Simulation summary

vacancy-compensated Sr-doped Pca2₁ ZrO2, Sr on 3.12% of cation sites and vacancies on 1.56% of O sites ((001) layer under equibiaxial strain of +1%, one Zr31SrO63 special quasi-random cell, domain-wall-free switching through Pbcm with oxygen displaced across the cation layers) was studied in r2SCAN+rVV10 (remark: this method missed its lab check; real films switch at far lower fields), where its intrinsic coercive field from max. dE/dP along the path, forward switching equals 14.4 MV/cm and its intrinsic coercive field for backward switching, from the steepest slope of the energy path equals 14.4 MV/cm.

Within rev-vdW-DF2, an ordered monolayer of the phosphonic acid C18H39O3P (R-PO(OH)2 → RPO3H* + ½ H2, R = octadecyl) on bare Ta(110) (4.35 molecules per nm², 1 per cell) (remark: this kind of calculation missed its lab check; such tilts were far too large) is found to have a polar angle of the tail axis measured from the substrate normal of 40 deg.

The band of the O-H stretch of weakly hydrogen-bonded OH bonded to two Al (2 modes per cell) at the reacting site after the step O-H* + SiMe3(NMe2) → O-SiMe3* + HNMe2 on hydroxylated α-Al2O3(0001), with 15.3 bridging OH per nm² (1.4 nm² cell) was studied in r2SCAN+rVV10 (remark: such values missed their lab check in r2SCAN+rVV10; the product may have lower forms), where its lowest harmonic normal-mode frequency within the band equals 3852 cm^-1, its ω_harm (highest mode of the band) equals 3877 cm^-1, its harmonic infrared absorption frequency for surface-normal polarisation equals 3866 cm^-1 and its IR frequency in the harmonic approximation, with the E-field along the surface equals 3858 cm^-1.

gaseous TaMe3 (name: trimethyltantalum) was studied in ωB97X-D3(BJ) (remark: a ground state's spin is unsure), where its zero point energy (ZPE) equals 2.746 eV.

Within HSE06 hybrid DFT, the Zn interstitial in tungstic oxide in P2_1/c, No. 14 (μi = μi(pure element) for every species) (remark: a lower state may be missing; not checked against measurements) is found to have a formation energy (EF = Eg/2) of -2.73 eV, an equilibrium charge state for a mid-gap Fermi level of 2 e, an E_f(q = +2, EF = E_VBM) of -5.84 eV and an E_f(q = +1, EF = E_VBM) of -2.86 eV.

Within PBEsol ΔSCF on r2SCAN+rVV10 geometries, a surface Si atom (bonded to 3 Si, and to Al of the adsorbate; 0.1 Å above the adsorbate-free surface's top heavy atom) beside reacted Al(NMe2)3 (turned into C6H19AlN3 (with H from the slab, on Si)) on Si(100)-(2×1) with two H atoms per dimer, one at each end (areal coverage of 0.85 per square nanometer) (remark: its lab check passed, but had no case like this; other products may be lower) is found to have a Si 2p3/2 binding energy (referenced to the vacuum level of the adsorbate-free surface, calibrated to one measured line) of 103.69 eV and a silicon 2p3/2 core-electron binding energy shift (ΔCEBE) from the same level in the substrate of -0.30 eV.

individual Bi atom on a free-standing 1H-TaS2 membrane with a single-atom Ta vacancy was studied in r2SCAN+rVV10 on rev-vdW-DF2 geometries (remark: this method missed its lab check; noisy, as this method makes the sheet falsely magnetic), where its maximum binding energy over all sites, relative to the free atom (positive = bound) equals 3.97 eV, its transition-state energy for penetration relative to the free atom equals -2.78 eV, its energy change from an adatom on the pristine sheet to the most stable site equals -2.34 eV and its energy difference between the penetration transition state and an adatom on the pristine sheet, positive if the transition state is higher equals -1.16 eV.

the reaction CH3CH2CH2CH3* → CH3CH2CH2CH2* + H* on Si-terminated hexagonal MoSi2(10-11) was studied in r2SCAN+rVV10//rev-vdW-DF2 (remark: the same calculation in rev-vdW-DF2 missed its lab check), where its activation energy from the adsorbed reactant equals 1.47 eV and its TS energy vs. gas-phase reactant equals 1.08 eV.

Within harmonic transition-state theory on r2SCAN+rVV10//rev-vdW-DF2, the reaction Ir(EtCp)(cod)* → Ir(cyclo[C(CHCH3)CHCHCHCH])(cod)* + H* on Ir(111) precovered with 3.7 NH per nm² (1.61 nm² cell, cod: 1,5-cyclooctadiene) (remark: the same calculation in rev-vdW-DF2 missed its lab check on clean surfaces' barriers; the search may have missed a lower arrangement of the layer; may be too fast, as any rise to the separated fragments isn't counted) is found to have a log10 k_fwd (s⁻¹) at 200 °C of 5.7, a log10 k_fwd (s⁻¹) at 300 °C of 7.0 and a log10 k_fwd (s⁻¹) at 400 °C of 8.0.

Within PBEsol on rescaled r2SCAN geometries, an unsupported Ø 0.95 nm nanowire with [100] axial orientation, made of rhodium aluminide in Pm-3m, No. 221 (16-atom Al8Rh8 repeat unit, axial transport at 300 K) (remark: not checked against measurements) is found to have a G_ball of 7.43 G₀, a G_ballistic/A of 0.814 ×10¹⁵ S/m², a specific ballistic conductance (G/A) divided by its bulk value of 1.69 and a CRTA conductivity divided by the bulk value at identical τ of 1.42.

gaseous RhI3⁺ (doublet, rearranged, cation of: rhodium triiodide) was studied in ωB97X-D3(BJ) (remark: a ground state's spin is unsure), where its Rh-I distance (min.) equals 2.444 angstrom.

Within r2SCAN meta-GGA, interstitial Zn at the Ga core of the 30° Shockley partial in GaAs in F-43m (Burgers vector 1/6⟨112⟩, line along ⟨110⟩, glide plane (111), core structure: glide set, with its core atoms paired along the line, one defect per 16.0 Å of line) (remark: this method missed its lab check in Si; the core shifts or is rebuilt, so it depends on the defects' spacing; includes the potential of a charged line, which depends on the cell) is found to have an Eb to the dislocation (q = +2, Eb > 0 attractive) of 1.35 eV and an Eb to the dislocation (q = +1, Eb > 0 attractive) of 1.21 eV.

Within r2SCAN+rVV10, a neutral C atom on Si's site in H-covered Si(001)-2×1 (2.36 nm² cell) (remark: this method missed its lab check) is found to have an E_seg(9→1), top layer, negative = favourable of -0.94 eV, an E(layer 2) − E(layer 9) of -0.49 eV, an E(layer 3, between dimer rows) − E(layer 9) of 0.44 eV, an E_seg, 9th → 3rd layer, under a dimer row (negative if favorable) of -0.60 eV, an energy of the atom in the fourth layer between the dimer rows relative to the ninth layer of 0.28 eV and a segregation energy to the 4th atomic layer from the 9th, under a dimer row (negative = energetically favored) of -0.44 eV.

the reaction MnBr(CO)3(g) + e⁻ → MnBr(CO)2⁺(g) + CO(g) + 2e⁻ was studied in B2GP-PLYP-D3(BJ)//ωB97X-D3(BJ) (remark: not checked against measurements), where its thermochemical reaction threshold ΔE(0 K) equals 8.44 eV.

The H interstitial in h-boron nitride in P6_3/mmc, No. 194 (at the measured lattice, charge -1, C3v symmetry, atom: the defect's H, with 1 B as neighbours) was studied in r2SCAN meta-GGA, where its largest principal self-force constant with all other atoms frozen equals 22.9 eV/Å², its middle eigenvalue of the on-site force-constant matrix with all other atoms held fixed equals 4.07 eV/Å², its on-site IFC (softest axis, other atoms fixed) equals 4.05 eV/Å² and its H − D isotopic difference in harmonic zero-point vibrational energy (ZPVE) equals 80 meV.

The reaction O-SiPh(OMe)2* + H2O → O-SiPh(OH)(OMe)* + MeOH (co-reactant's ligand exchange; following O-H* + SiPh(OMe)3 → O-SiPh(OMe)2* + MeOH; the grafted Si is bonded to one O of the surface) on α-cristobalite SiO2(101) with 4.9 single silanols per nm² (1.63 nm² cell) was studied in ωB97M-V//r2SCAN+rVV10 (remark: not checked against measurements), where its adsorption energy before reaction (negative if bound) equals -0.75 eV, its overall reaction energy, from separated reactants to separated products equals 0.11 eV, its best-site reaction energy including product desorption, from separated reactants to separated products (best of the sites found) equals -0.03 eV, its energy of the adsorbed products relative to the separated reactants, before desorption equals -0.61 eV and its E_des (product) equals 0.72 eV.